First-principles data

compound, system, method, remark, mean energy of the Sb p level in the conduction band relative to the VBM [eV], bottom of the Sb p level in the conduction band (above the valence band edge) [eV], "E_top of the Sb p conduction-band level, E − E_VBM [eV]", occupation of the Sb p level in the conduction band [%], share on Sb of the Sb p level in the conduction band [%]
Sb-doped MgZnO₂ (Pmc2₁) with 3.12% of the Mg sites replaced by Sb (6.6×10²⁰ cm⁻³), "periodically doped ordered alloy, neutral impurities, r2SCAN cell parameters from before doping, excluding SOC", LAK on r2SCAN geometries, not checked against measurements, 4.38, 4.04, 4.95, 0.0, 33
Sb-doped MgZnO₂ (Pmc2₁) with 3.12% of the Zn sites replaced by Sb (6.6×10²⁰ cm⁻³), "ordered-alloy crystal, periodically repeated neutral dopant, fixed undoped r2SCAN cell, mirror-only (m) site, no spin–orbit coupling", TASK on r2SCAN geometries, "not checked against measurements; another form is close in energy, and other methods may prefer it", 5.19, 4.91, 5.74, 0.0, 40